First-principles data

Crystal, Case, Method, Remark, r(F-W) [Å], Adsorbate–substrate bond distance d(F–Zr) [Å], "Height along the surface normal, measured from the adsorbate-free slab's topmost heavy atom [Å]"
bare (1̄11) surface of monoclinic ZrO₂, "F atom (bonded to W, and to Zr of the surface; one of 3 alike) of intact adsorbed WF6, θ = 0.75 nm⁻²", r²SCAN+rVV10, "at best metastable, as a reacted form is lower", 1.99, 2.23, 1.2